## beryllium zinc telluride BeZnTe$_2$ [P-4m2], neutral Be on the Te site, 32 atoms per supercell
r²SCAN results
total magnetic moment per cell: 2 Bohr magnetons
largest local spin magnetic moment μ$_{spin}$: 0.452 Bohr magnetons